First-principles data

a shorted capacitor of tetragonal (P4mm) BaTiO3 (001) between Pt(001) electrodes (25 cation planes thick, ending in BaO, fcc Pt strained to fit the film, abrupt single-domain model) was studied in r2SCAN+rVV10 (remark: not checked against measurements), where its thickness-direction zero-field polarization of the structure midway through the film equals 37.3 μC/cm², its electric displacement field at the center of the film equals 37.8 μC/cm², its mid-film strain along the film normal, referenced to bulk with identical in-plane lattice constants equals 0.3 % and its bulk value of the average out-of-plane cation–anion polar shift equals 0.14 Å.

Within r2SCAN+rVV10, a shorted capacitor of wurtzite Al0.67Sc0.33N (0001) between Mo(110) electrodes (8 cation planes thick, ordered alloy with zigzag chains of the rarer cation, bcc Mo strained to fit the film, single domain, with Ga in place of all the outermost cations at its top interface, polarized away from the top interface) (remark: not checked against measurements; an interface reacted) is found to have an out-of-plane zero-field polarization of the structure at the film center, relative to the layered hexagonal phase of 112.1 μC/cm², an electric displacement field at the center of the film of 114.6 μC/cm² and a mid-film strain along the film normal, referenced to bulk with identical in-plane lattice constants of 0.6 %.